1. h-BN, Al-O pair (Al(B)–O(N)), at the measured lattice, charge 0, spin 1/2, about Cs symmetry, nucleus: B with 3 N at 1.47 to 1.51 Å, with the most spin: HSE06 (remark: in a test radical the isotropic part was over 25% off the all-electron value) isotropic hyperfine parameter a for ¹¹B 24.6 MHz, ¹¹B anisotropic hyperfine constant b (A∥ = a + 2b) 17.7 MHz